Computed values

formula, symmetry, case, measured, method, remark, result
SnPt2S6, "P-31m, trigonal", +2% biaxial strain in the (0001) plane, -, PBE+D3(BJ), -, electron effective mass 0.67 mₑ
HgZnSeTe, R3m, -, -, DFT (PBE), -, lattice constant a 4.377 Å; lattice constant c 21.74 Å; D_calc 6.524 g/cm^3; average distance from each atom to its closest neighbor 2.646 Å
ScGe2SbS5, P3m1, -, -, rVV10, without LO-TO splitting, maximum zone-center phonon frequency (no LO-TO splitting) 313 1/cm
RuCoNi2Si8, "P2/m, monoclinic", -, -, DFT-LDA, -, E_form -0.5 eV atom⁻¹
RuNiSi4, P4/mmm, +3% biaxial strain in the (110) plane, -, SevenNet-l3i5 (machine-learned potential), doubtful: it relaxed to a cell whose proportions differ from the given one's by over 8%, V/N 14 Å3/atom
ZnSiO3, R3c, -, -, rigid-ion Morse (force field), without LO-TO splitting, maximum zone-center phonon frequency (no LO-TO splitting) 936 1/cm
Pt3NiSi4, "Pmc21, orthorhombic", -0.75% biaxial strain in the (001) plane, -, SevenNet-l3i5 (machine-learned potential), -, V/N 15 Å3/atom
ordered Ge0.5Sn0.5O, "Pma2, orthorhombic", -, -, rev-vdW-DF2, -, lattice constant a 4.464 Å; b 5.303 Å; lattice constant c 5.645 Å; D_calc 5.550 g/cm^3; average distance from each atom to its closest neighbor 1.994 Å
NaS, Pm-3m, -, "NaS (α, Na2O2 type, P-62m): density = 2.01 g/cm³", DFT (PBE), -, D_calc 2.322 g/cm^3; average distance from each atom to its closest neighbor 2.946 Å; lattice constant a 3.402 Å; smallest separation between any sodium atom and another atom 2.946 Å
PbGe3, P-4m2, on the lattice of SnGe3, -, r2SCAN+rVV10, -, elastic stiffness c44 40.58 GPa; polycrystalline Poisson's ratio ν (Hill average) 0.292; aggregate compressional wave velocity V_P 4.059 km s⁻¹; aggregate shear-wave velocity V_S 2.200 km s⁻¹; θ_D from the mean sound velocity 248.4 K
CoCuGe2, "Pnnm, orthorhombic", -, -, DFT (PBEsol), -, computed band gap E_g 0.0 eV
monoclinic HfO2, P21/c, -2% uniaxial strain along [001], -, DFT (PBEsol), -, energy relative to the unstrained structure 2.925 meV/atom; axial stress under uniaxial loading (tensile positive) -3.801 GPa